DFT results

compound & symmetry & system & functional & remark & result & measured \\
\hline
FeTi2TaO8 & Pmma, orthorhombic & - & r²SCAN+U & - & net moment 0.00 μB/atom & - \\
LiTa5O13 & Pmc21, orthorhombic & - & evGW0 from r²SCAN & - & least direct gap by evGW0 4.74 eV & - \\
K3Rh9In3Sn8 & Pmm2, orthorhombic & - & r²SCAN+rVV10 & - & elongation of the equilibrium shape 1.04; flatness of the equilibrium shape 4.84; share of the equilibrium shape on its main form of face 70 %; mean surface energy of the equilibrium shape 0.30 J/m²; formation energy of a 5 nm particle -0.275 eV per atom; sphericity of the equilibrium shape 0.61 & - \\
YTeCl & Pnma, orthorhombic & - & r2SCAN meta-GGA & - & net moment 0.00 μB/atom & - \\
Ga11N11HF & Pmn21, orthorhombic & (010) slab & HSE06, as a correction to r²SCAN+rVV10 & - & ionisation energy by HSE06 8.60 eV; electron affinity by HSE06 at the most stable face 5.13 eV & - \\
PbHg6Al8Te20 & C2, monoclinic & - & HSE06 hybrid DFT & - & calculated least direct gap 1.46 eV & - \\
V5NiRh2 & P-4m2 & (210) surface & r2SCAN meta-GGA & - & surface energy 2.59 J/m2 & - \\
Ba3ScHfZrO8F & P4mm, tetragonal & - & HSE06 hybrid DFT & - & volume 14.6 Å³/atom & - \\
Sr3PoO6 & P21/c, monoclinic & - & HSE06 hybrid DFT & - & calculated least direct gap 3.75 eV & - \\
CrB-type TaB & - & (131) slab & GGA-PBEsol & - & work function 3.80 eV & TaB (Cmcm): work function = 2.89 eV \\
HfZrN2IBr & Pm, monoclinic & - & HSEsol & - & net moment 0.00 μB/atom & - \\
Mg3CdSe4 & I-42m, tetragonal & - & HSE06 hybrid DFT & - & calculated band gap 3.08 eV & - \\
TaFeRu2 & Fm-3m, cubic & - & r2SCAN meta-GGA & - & shear modulus 122 GPa; Young's modulus 315 GPa & - \\
LiGaSiO4 & Imma, orthorhombic & (110) slab & r2SCAN meta-GGA & - & ionization energy 6.36 eV & - \\
Cs2RbAl2AsSe3 & Pmn21, orthorhombic & - & r²SCAN+rVV10 & - & density 3.91 g/cm³; energy above competing phases 154 meV/atom; cohesive energy 3.42 eV/atom & - \\
(N2O)(SO2F2)2 & P1, triclinic & (10-2) slab & r²SCAN+rVV10 & - & surface energy 0.11 J/m2 & - \\
Cs2Cd2O3 & P21/c, monoclinic & - & r2SCAN meta-GGA & - & energy of formation -1.23 eV/atom & - \\
RbY3Hf2O9 & P21, monoclinic & - & r²SCAN+rVV10 & - & volume 14.0 Å³/atom & - \\
Sc14Sn4B18N3 & P-3m1, trigonal & - & GGA-PBEsol & - & energy of formation -0.99 eV/atom & - \\
NbGeAs & P4/nmm, tetragonal & - & r²SCAN+rVV10 & - & bulk modulus 153 GPa & - \\
W2NiPt3 & Pmmm, orthorhombic & - & r2SCAN meta-GGA & - & density 19.33 g/cm³; energy above competing phases 21 meV/atom; cohesive energy 6.53 eV/atom; states at Fermi level 0.55 per eV per atom & - \\
Lu2Se3 & R-3c & (0001) surface & the study of adsorption in HSE06 (starting from r²SCAN's structures) & - & adsorption energy of S by HSE06 1.36 eV & - \\
Zn2GeTe4 & I-4, tetragonal & (112) slab & r2SCAN meta-GGA & may be polar & surface energy 0.43 J/m2 & - \\
CaMg2N2 & P-3m1, trigonal & - & r2SCAN meta-GGA & - & density 2.97 g/cm³; energy above competing phases -48 meV/atom; cohesive energy 4.00 eV/atom & - \\
MnGaN2 & Pna21, orthorhombic & - & r2SCAN meta-GGA & - & density 5.51 g/cm³; energy above competing phases 198 meV/atom; cohesive energy 4.33 eV/atom & - \\
Ti7Ta2Sn2C6As2 & R-3m & - & r2SCAN meta-GGA & - & volume 13.4 Å³/atom & - \\
MgGeN2 & I-42d, tetragonal & - & r²SCAN+rVV10 & - & bulk modulus 166 GPa & - \\
Nb3Si2Se6F6 & P321 & (0001) surface & r²SCAN+rVV10 & - & work function 5.08 eV & - \\
NiZn3 & P63/mmc, hexagonal & (10-10) slab, no spin & r2SCAN meta-GGA & - & surface energy 1.08 J/m2 & - \\
W7ReSi4 & C2, monoclinic & - & r2SCAN meta-GGA & - & density 15.35 g/cm³; cohesive energy 6.99 eV/atom; states at Fermi level 0.47 per eV per atom & - \\
GaAl2P3 & Cmc21, orthorhombic & silicon dopant on a phosphorus site & r²SCAN, against HSE06's band edges & - & dopant acceptor level above the valence-band top 0.59 eV; defect's deepest level, from the nearer band edge 0.59 eV & - \\
Ca4Pt2Si & P4/mmm & - & r2SCAN meta-GGA & - & net moment 0.00 μB/atom & - \\